First-principles data

Crystal	Space group	System	Method	Average volume per atom [Å³/atom]
La4Ni6Au2SiGe7	I-42m	+2% (001) biaxial strain	PBEsol	17.7